A C atom (bonded to 3 H and C) of intact adsorbed BuPO3H2 on dried amorphous SiO2 substrate with exposed, strained silicon sites and 1.4 × 10¹⁴ free OH groups per cm² (at a coverage of 0.69/nm²) was studied in PBEsol ΔSCF on r²SCAN+rVV10 geometries (remark: not checked against measurements; one small patch, and a learned potential made the glass; the surface is metastable, as it has a lower form; at best metastable, as a reacted form is lower), where its core-level C 1s binding-energy shift (relative to C bonded to 3 H and C in gaseous BuPO3H2) equals 0.16 eV.

Within HSE06 ΔSCF on r²SCAN+rVV10 geometries, a C atom (in CH3; bonded to 3 H, and to Si of the surface; one of 2 alike) of reacted AlMe2Cl (split into Al (on N), 2 × CH3 (on Si) and Cl (on Si)) on clean β-Si3N4(0001) surface (at a coverage of 0.67/nm²) (remark: not checked against measurements; the surface is metastable, as it has a lower form; other products may be lower) is found to have a chemical shift of the carbon 1s binding energy relative to carbon bound to 3 H and Al in vapour-phase dimethylaluminium chloride of -0.55 eV.

A C atom (bonded to 3 C) of intact adsorbed benzaldehyde on hydroxylated monoclinic HfO2 (-111) facet with 2.3 terminal OH and 2.3 μ-OH groups per nm² (at a coverage of 0.76/nm²) was studied in PBEsol ΔSCF on r²SCAN+rVV10 geometries (remark: not checked against measurements), where its core-level C 1s binding-energy shift (relative to C bonded to 3 C in gaseous benzaldehyde) equals -0.04 eV.

A C atom (bonded to 2 H, O and C; one of 4 alike) of intact adsorbed Hf(OEt)4 on surface-hydroxylated (0001) α-Al2O3 (areal density of bridging OH = 15.3 nm⁻²) (at a coverage of 0.73/nm²) was studied in r²SCAN ΔSCF on r²SCAN+rVV10 geometries (remark: not checked against measurements), where its core-level C 1s binding-energy shift (relative to C bonded to 2 H, O and C in gaseous Hf(OEt)4) equals -0.87 eV, its initial-state part of the C 1s shift (relative to C bonded to 2 H, O and C in gaseous Hf(OEt)4) equals -0.01 eV and its final-state (screening) part of the C 1s shift (relative to C bonded to 2 H, O and C in gaseous Hf(OEt)4) equals -0.86 eV.

A C atom (in C14H17Ru; bonded to H and 2 C, and to 2 Ru of the surface) of reacted Ru(EtCp)2 (split into C14H17Ru (on Al and Ru) and H (on Ru)) on clean (110)-oriented RuAl surface (at a coverage of 1.00/nm²) was studied in r²SCAN ΔSCF on r²SCAN+rVV10 geometries (remark: not checked against measurements; other products may be lower), where its C 1s binding energy shift relative to C bonded to H, 2 C and Ru in gas-phase Ru(EtCp)2 (1.43, 1.43 and 2.18 Å from its heavy neighbors), with the adsorbate-free surface's work function added equals -0.50 eV, its initial-state part of the C 1s shift (relative to C bonded to H, 2 C and Ru in gaseous Ru(EtCp)2, 1.43, 1.43 and 2.18 Å from its heavy neighbours, after adding the adsorbate-free surface's work function) equals 2.17 eV and its final-state (screening) part of the C 1s shift (relative to C bonded to H, 2 C and Ru in gaseous Ru(EtCp)2, 1.43, 1.43 and 2.18 Å from its heavy neighbours, after adding the adsorbate-free surface's work function) equals -2.67 eV.

Within r²SCAN ΔSCF on r²SCAN+rVV10 geometries, a C atom (bonded to H, O and 2 C) of intact adsorbed AlMe2(OiPr) on O-covered Mo(110) (0.50 ML, threefold sites, 2×1) (at a coverage of 0.89/nm²) (remark: not checked against measurements; at best metastable, as a reacted form is lower) is found to have a core-level C 1s binding-energy shift (relative to C bonded to H, O and 2 C in gaseous AlMe2(OiPr), after adding the adsorbate-free surface's work function) of -0.69 eV, an initial-state part of the C 1s shift (relative to C bonded to H, O and 2 C in gaseous AlMe2(OiPr), after adding the adsorbate-free surface's work function) of 1.39 eV and a final-state (screening) part of the C 1s shift (relative to C bonded to H, O and 2 C in gaseous AlMe2(OiPr), after adding the adsorbate-free surface's work function) of -2.08 eV.

Within r²SCAN ΔSCF on r²SCAN+rVV10 geometries, a C atom (bonded to H, O and 2 C) of intact adsorbed AlMe2(OiPr) on Si-terminated bare CoSi2(111) surface (outermost trilayer Si-Co-Si) (at a coverage of 0.91/nm²) (remark: not checked against measurements; at best metastable, as a reacted form is lower) is found to have a core-level C 1s binding-energy shift (relative to C bonded to H, O and 2 C in gaseous AlMe2(OiPr), after adding the adsorbate-free surface's work function) of -0.51 eV, an initial-state part of the C 1s shift (relative to C bonded to H, O and 2 C in gaseous AlMe2(OiPr), after adding the adsorbate-free surface's work function) of 1.58 eV and a final-state (screening) part of the C 1s shift (relative to C bonded to H, O and 2 C in gaseous AlMe2(OiPr), after adding the adsorbate-free surface's work function) of -2.09 eV.

A C atom (in C2H5Zn; bonded to 3 H and C) of the adsorbed product of the step O-H* + ZnEt2 → O-ZnEt* + C2H6 on ZnO(0001) (wurtzite, hydroxylated, 5.6 bridging OH/nm²) (at a coverage of 0.92/nm²) was studied in HSE06 ΔSCF on r²SCAN+rVV10 geometries (remark: not checked against measurements; the slab has an unscreened polarization field; the product may have lower forms), where its core-level C 1s binding-energy shift (relative to C bonded to 3 H and C in gaseous ZnEt2) equals -2.10 eV.

A C atom (bonded to H and 2 C, and to Ru of the surface) of intact adsorbed MgCp2 on Ru(0001) with a quarter monolayer of atomic oxygen adsorbed at hcp hollows in a (2×2) arrangement (at a coverage of 0.99/nm²) was studied in PBEsol ΔSCF on r²SCAN+rVV10 geometries (remark: not checked against measurements; partly dissociated, with a bond stretched by over 18%), where its core-level C 1s binding-energy shift (relative to C bonded to H, 2 C and Mg in gaseous MgCp2, after adding the adsorbate-free surface's work function) equals -1.17 eV.

Within PBEsol ΔSCF on r²SCAN+rVV10 geometries, a C atom (bonded to 3 H and N; C-N 1.46 Å) of intact adsorbed HfCp(NMe2)3 on unpassivated silicon (100) in the p(2×2) tilted-dimer structure (at a coverage of 0.85/nm²) (remark: not checked against measurements; partly dissociated, with a bond stretched by over 18%) is found to have a XPS C 1s chemical shift referenced to C bonded to 3 H and one N in gaseous tris(dimethylamido)cyclopentadienylhafnium of -0.21 eV.

Within RPBE ΔSCF on r²SCAN+rVV10 geometries, a C atom (bonded to 3 H, and to Ni of the surface) of intact adsorbed InMe3 on bare NiSi(010), in the setting Pnma, whose b is the shortest axis (coverage 0.89 per nm²) (remark: not checked against measurements; the thin slab distorts; the surface is metastable, as it has a lower form; partly dissociated, with a bond stretched by over 18%; at best metastable, as a reacted form is lower) is found to have a ΔBE(C 1s) vs. C bonded to 3 H and In in InMe3(g) (adsorbate-free surface work function added) of -1.66 eV.

Within PBEsol ΔSCF on r²SCAN+rVV10 geometries, a C atom (bonded to 3 H and Al, and to Ir of the surface) of intact adsorbed AlMeCl2 on bare Ir(111) (coverage 0.98 per nm²) (remark: not checked against measurements) is found to have a core-level C 1s binding-energy shift (relative to C bonded to 3 H and Al in gaseous AlMeCl2, after adding the adsorbate-free surface's work function) of -1.17 eV.

Within RPBE ΔSCF on r²SCAN+rVV10 geometries, a C atom (bonded to 2 N, and to 3 W of the surface) of intact adsorbed 1,3-dimethylimidazol-2-ylidene on bare W(110) (coverage 0.88 per nm²) (remark: not checked against measurements) is found to have a core-level C 1s binding-energy shift (relative to C bonded to 2 N in gaseous IMe, after adding the adsorbate-free surface's work function) of -0.31 eV.

A C atom (in CH3Al; bonded to 3 H and Al) of the adsorbed product of the step AlMe2* → AlMe* + Me* (earlier: AlMe3 monomer dissociates at its bond to Me) on clean a-InGaZnO4 slab (at a coverage of 0.86/nm²) was studied in HSE06 ΔSCF on r²SCAN+rVV10 geometries (remark: not checked against measurements; one small patch, and a learned potential made the glass; the product may have lower forms), where its C 1s core-level shift with respect to C bound to 3 H and Al in gaseous TMA equals 0.07 eV.

Within r²SCAN ΔSCF on HSE06 geometries, a C atom (bonded to 1 H at 1.08 Å and 3 Si at 1.86 to 1.87 Å; bonded to the added H; 3.9 Å into the 4H-SiC from the interface at the Si face (0001) of 4H-SiC) at a Si vacancy with added 4 H (charge 0; 3.2 Å into the 4H-SiC from the interface at the Si face (0001) of 4H-SiC) in a stack of SiO2 on the basal planes of 4H-SiC (remark: atoms' shifts narrowly missed their lab check; one small model of the interface) is found to have a shift in the carbon 1s core-electron binding energy from its mean inside the pristine 4H-SiC of 0.03 eV.

A C atom (in C2H3O; bonded to O and C, and to Ni of the surface) of reacted acetic acid (split into C2H3O (on Al and Ni) and OH (on Al and Ni)) on clean (110)-oriented NiAl surface (at a coverage of 1.08/nm²) was studied in RPBE ΔSCF on r²SCAN+rVV10 geometries (remark: not checked against measurements; other products may be lower), where its chemical shift of the carbon 1s binding energy relative to C with 2 O and one C as neighbours in AcOH vapour after adding the work function of the surface without adsorbate equals -5.19 eV.

A C atom (in C2H5Zn; bonded to 3 H and C) of reacted ZnEt2 (split into C2H5Zn (on Al) and C2H5 (on Al)) on pristine Al(111) (at a coverage of 0.91/nm²) was studied in r²SCAN ΔSCF on r²SCAN+rVV10 geometries (remark: not checked against measurements; other products may be lower; a charge-transfer final state, so the main line may lie higher), where its C 1s core-level shift vs. C bonded to 3 H and C in gaseous DEZ (adsorbate-free surface work function added) equals -1.76 eV and its final-state (screening) part of the C 1s shift (relative to C bonded to 3 H and C in gaseous ZnEt2, after adding the adsorbate-free surface's work function) equals -1.80 eV.

A C atom (in C3H9Si; bonded to 3 H and Si; one of 3 alike) of the adsorbed product of the step O-H* + SiMe3(NMe2) → O-SiMe3* + HNMe2 on hydroxylated hexagonal La2O3(0001), with 10.0 OH per nm² (coverage 0.83 per nm²) was studied in r²SCAN ΔSCF on r²SCAN+rVV10 geometries (remark: not checked against measurements; one of several forms of this termination; the surface is metastable, as it has a lower form; the product may have lower forms; a little less sure, as it converged slowly), where its ΔBE(C 1s) vs. C bonded to 3 H and 1 Si in Me3SiNMe2(g) equals -1.51 eV and its ΔBE_FS(C 1s) (final-state term, vs C bonded to 3 H and Si in gas-phase Me3SiNMe2) equals -1.07 eV.

A C atom (in C4H13AlN; bonded to 3 H and N; one of 2 alike) of reacted AlH3(NEtMe2) (split into C4H13AlN (on Cu) and H (on Cu)) on pristine Cu(111) (at a coverage of 1.14/nm²) was studied in r²SCAN ΔSCF on r²SCAN+rVV10 geometries (remark: not checked against measurements; other products may be lower; the hole is probably overscreened in this small cell), where its core-level C 1s binding-energy shift (relative to C bonded to 3 H and N in gaseous AlH3(NEtMe2), after adding the adsorbate-free surface's work function) equals -0.45 eV and its final-state (screening) part of the C 1s shift (relative to C bonded to 3 H and N in gaseous AlH3(NEtMe2), after adding the adsorbate-free surface's work function) equals -1.74 eV.

A C atom (bonded to 3 H and O; one of 4 alike) of intact adsorbed Hf(OMe)4 on clean (100)-oriented TiN surface (at a coverage of 0.86/nm²) was studied in RPBE ΔSCF on r²SCAN+rVV10 geometries (remark: not checked against measurements), where its core-level C 1s binding-energy shift (relative to C bonded to 3 H and O in gaseous Hf(OMe)4, after adding the adsorbate-free surface's work function) equals -2.09 eV.

A C atom (in C2H5S; bonded to 2 H, C and S) of reacted EtSH (split into C2H5S (on Ga) and H (on O)) on clean β-Ga2O3(010) surface (at a coverage of 0.73/nm²) was studied in PBEsol ΔSCF on r²SCAN+rVV10 geometries (remark: not checked against measurements; the surface is metastable, as it has a lower form; other products may be lower), where its core-level C 1s binding-energy shift (relative to C bonded to 2 H, C and S in gaseous EtSH) equals -0.61 eV.

A C atom (in C2H3O; bonded to 3 H and C) of reacted acetic acid (split into C2H3O (on Ta) and OH (on Ta)) on distorted cubic TaN(100) without adsorbates (at a coverage of 0.65/nm²) was studied in RPBE ΔSCF on r²SCAN+rVV10 geometries (remark: not checked against measurements; the thin slab distorts; the surface is metastable, as it has a lower form; the slab is probably too thin, so it may be 0.4 eV off; other products may be lower), where its chemical shift of the carbon 1s binding energy relative to C with 3 H and one C as neighbours in AcOH vapour after adding the work function of the surface without adsorbate equals -3.31 eV.

Within r²SCAN ΔSCF, the Sn-O pair (Sn_C–O_C) in cubic diamond (carbon) (charge -2, atom: C with 3 C at 1.46 to 1.53 Å and 1 Sn at 2.27 Å, 2.0 Å from the defect) (remark: such values missed their lab check) is found to have a change in carbon 1s binding energy from its perfect-crystal value of -4.68 eV, a C 1s initial-state CLS vs. defect-free bulk of -4.36 eV and a final-state term of the C 1s CLS (referenced to the defect-free bulk) of -0.32 eV.

Within r²SCAN ΔSCF on HSE06 geometries, a C atom (bonded to 4 Si at 1.88 to 1.90 Å; 1.5 Å into the 4H-SiC from the interface at the Si face (0001) of 4H-SiC) in a stack of Al2O3/4H-SiC(0001) interface (remark: atoms' shifts narrowly missed their lab check; one small model of the interface) is found to have a carbon 1s binding energy minus its average over the interior of the 4H-SiC of -0.06 eV.